First-principles data

Within transition-state theory on RPBE//r2SCAN+rVV10, the reaction N-H* + BCl3 → N-BCl2* + HCl (first ligand exchange) on TiN(111), with a full layer of NH in the places of the next N (0.93 nm² cell) (remark: r2SCAN+rVV10 missed its lab check on barriers; this method's largest rise lies between other states) is found to have a log₁₀ of the rate of crossing the barrier from the gas, per free site, in s⁻¹, at p = 1 Torr and T = 100 °C of -10.4, a log₁₀ of the rate of crossing the barrier from the gas, per free site, in s⁻¹, at p = 1 Torr and T = 200 °C of -7.9, a log₁₀ of the rate of crossing the barrier from the gas, per free site, in s⁻¹, at p = 1 Torr and T = 300 °C of -6.1 and a log₁₀ of the rate of crossing the barrier from the gas, per free site, in s⁻¹, at p = 1 Torr and T = 400 °C of -4.9.
Within transition-state theory on HSE06-D3(BJ)//r2SCAN+rVV10, the ligand transfer F* + HI → I* + HF, which hands I to a top Al atom (originally bonded to 5 F) on α-AlF₃(11-20) (1.39 nm² surface cell) (remark: r2SCAN+rVV10 missed its lab check on barriers; the products lie above the transition state) is found to have a log10 of the rate per vacant site in s⁻¹ for barrier crossing from the gas phase, 1 Torr and 150 °C of 3.9, a log10 of the rate per vacant site in s⁻¹ for barrier crossing from the gas phase, 1 Torr and 250 °C of 3.6, a log10 of the rate per vacant site in s⁻¹ for barrier crossing from the gas phase, 1 Torr and 350 °C of 3.4, a log10 of the kinetic constant in s⁻¹ for the adsorbed molecule passing over the barrier at 150 °C of 7.3, a log10 of the kinetic constant in s⁻¹ for the adsorbed molecule passing over the barrier at 250 °C of 8.2 and a log10 of the kinetic constant in s⁻¹ for the adsorbed molecule passing over the barrier at 350 °C of 8.9.